Calculated properties

Calculations on CaAgCl6 (R-3m) with HSE yield a calculated band gap of 0.0 eV.
With r2SCAN+rVV10, we obtain for Ti4Rh4As3P (No. 6) a calculated band gap of 0.0 eV.
With HISS+SOC, we obtain for CsRbNiC2 (P-6m2) (on the lattice of CsRbPtC2) a calculated band gap of 2.2 eV.
Calculations on Pb2Lu2ZnW2O12 (No. 148) with HSE12s yield a calculated band gap of 3.8 eV.